Computed values

- AgYBaTe3 (No. 63): hybrid DFT (HSE06) formation energy from the elements -1.49 eV per atom
- InTiHfN (No. 186), no spin: DFT (r2SCAN) formation energy from the elements -1.16 eV per atom
- ScZr4N4 (I4/m): DFT (r2SCAN) formation energy from the elements -1.78 eV per atom
- SnZrMg2 (No. 129): DFT (r2SCAN) formation energy from the elements -0.16 eV per atom
- Bi5AuBa8 (No. 82): r2SCAN+rVV10 formation energy from the elements -1.15 eV per atom
- GaRh3Sr2 (No. 166): DFT (r2SCAN) formation energy from the elements -0.49 eV per atom
- RhOsSc2 (No. 225): DFT (r2SCAN) formation energy from the elements -0.74 eV per atom
- MgGeAs2 (No. 122): r2SCANh formation energy from the elements -0.37 eV per atom
- La2MgIn8 (P4/mmm): DFT (r2SCAN) formation energy from the elements -0.44 eV per atom
- OsSi2 (No. 64): DFT (r2SCAN) formation energy from the elements -0.48 eV per atom [experiment: formation enthalpy -114.7 kJ/mol, or -0.3963 eV/atom]
- Mo5Cu4O17 (No. 2): r2SCAN+U formation energy from the elements -1.60 eV per atom
- YCuAs2 (P4/nmm): DFT (r2SCAN) formation energy from the elements -0.93 eV per atom